Computed values

| Compound | Space group | Case | Method | Remark | Result |
|---|---|---|---|---|---|
| beta-gallium sesquioxide | #12 | O-site Te (TeO), on the O site with 3 Ga neighbours at a mean 1.91 Å, net spin 0 μB at charge +4 and 1 μB at charge +3 | r²SCAN | the same atoms are lower as another defect; a lower electronic state was found; one charge is never the lowest (negative U); one vibration describes it poorly; such values missed their lab check | Huang Rhys factor (charge +4, from the geometry of charge +3) 33; effective phonon energy (charge +4, along the +4/+3 configuration coordinate) 44 meV; effective phonon energy (charge +3, along the +4/+3 configuration coordinate) 34 meV |
| wurtzite ZnO | P63mc | vacancy of O next to interstitial H, net spin 0 μB at charge +3 and 1 μB at charge +2, in a metastable form at charge +3 | HSE06 | one charge is never the lowest (negative U); the pair isn't bound at some charges; one vibration describes it poorly; such values missed their lab check | Huang Rhys factor (charge +3, from the geometry of charge +2) 82; effective phonon energy (charge +3, along the +3/+2 configuration coordinate) 13 meV; effective phonon energy (charge +2, along the +3/+2 configuration coordinate) 16 meV |